{"compound": "amorphous InGaZnO4 generated with a cooling rate of 3 K/ps", "system": "O atom (bonded to 1 In and 3 Zn; 3.36 Å from the defect) at an O vacancy holding two H (charge +2; as one H on metal and a hydroxyl; the missing O was bonded to 3 In and 1 Zn; nearest metals In at 2.1 Å, In at 2.1 Å, In at 2.6 Å, Zn at 2.7 Å and Ga at 3.2 Å)", "method": "r2SCAN", "remark": "not checked against measurements; a learned potential made the glass; without the cell's charged background, about 0.2 eV higher per unit of positive charge; with the core hole its sign may differ", "O 1s binding energy shift in the initial-state approximation, relative to the O mean in the pristine film [eV]": 0.26, "O 1s binding energy shift in the initial-state approximation, relative to the same atom without the defect [eV]": 0.31}